Sb replacing Si at the NiSi2(111)/TiN(111) coincidence interface (Si-terminated NiSi2, N-terminated TiN), solute on an Si site, 1.3 Å from the interface, 0.88 nm²/solute, 7:12 matched surface cells, rotated 10.9°, TiN strained by -2.8%/-2.8% by DFT (r2SCAN) (remark: not checked against measurements; an idealized interface, with no sites tried inside the TiN) -> segregation energy from a substitutional site in bulk NiSi2 (negative if bound) -1.36 eV
Co_Ni substitutional defect at the Σ5 (310)[001] symmetric tilt GB in NiSi2 (fluorite), areal solute density 1/0.92 nm⁻² by DFT (PBEsol) (remark: not checked against measurements) -> segregation energy from a substitutional site in bulk NiSi2 (negative if bound) (most stable site) 0.13 eV